First-principles data

Ba<sub>4</sub>ZrSb<sub>4</sub> (space group P-1), temperature: 300 by r²SCAN => lattice thermal conductivity κ<sub>L</sub> in the c direction at 300 K from the phonon BTE with the r2SCAN functional 0.38 W m-1 K-1
NiSi<sub>3</sub>P<sub>4</sub> (space group Cm) by r²SCAN => shear elastic modulus 68 GPa, Young's modulus E 167 GPa
Be<sub>2</sub>AlPN<sub>4</sub> (space group I-42m), temperature: 300 by HSE06 => largest eigenvalue of the κ<sub>l</sub> tensor at 300 K (HSE06 + BTE) 148.05 W m-1 K-1, average isotopically pure lattice thermal conductivity at 300 K (BTE, HSE06) 136.22 W m-1 K-1, τ<sub>4ph</sub>⁻¹/τ<sub>tot</sub>⁻¹ for heat-carrying phonons at T = 300 K (HSE06, Boltzmann equation) 1.9 %, cutoff MFP giving half of the total lattice thermal conductivity at 300 K by the BTE with the HSE06 hybrid functional 172.0 nm, BTE-calculated a-axis lattice thermal conductivity κ<sub>L</sub> at T = 300 K at the HSE06 level 148.05 W m-1 K-1, κ<sub>L</sub> along b at 300 K (BTE, HSE06) 148.05 W m-1 K-1
HfTaCP (space group P-6m2) by GGA-PBEsol => bulk modulus 230 GPa
Ti2BN (space group Cmcm) by r²SCAN => r2SCAN Fermi-surface spread of the superconducting gap Δ<sub>k</sub>, including any spin-orbit correction 251 %, intrinsic London penetration depth 61 nm, clean-limit coherence length (r2SCAN, with any SOC correction) 1173 nm, r2SCAN λ⟨ω²⟩ with spin-orbit correction where applied 760 meV², logarithmic moment ω<sub>log</sub> of the Eliashberg spectral function at the r2SCAN level, after any spin-orbit correction 34.9 meV
LiSbSe<sub>2</sub> (space group Fd-3m) by r²SCAN => magnetic moment per atom 0.0 μ_B/atom
Hf<sub>4</sub>SbN<sub>4</sub>Br<sub>2</sub> (space group R-3m) by r²SCAN+rVV10 => bulk modulus 79 GPa
Ca<sub>8</sub>Pd (space group Fm-3m) by r²SCAN => smallest principal plasma frequency ħω_p 3.44 eV, E<sub>p</sub>,mid/E<sub>p</sub>,max of the three principal plasma energies 1, planar-surface α<sub>s</sub> 25 %, daylight transmittance at a film thickness of 10 nm 65 %, −Re(ε)/Im(ε) at a wavelength of 633 nm 2.14, reflectance at 633 nm 78 %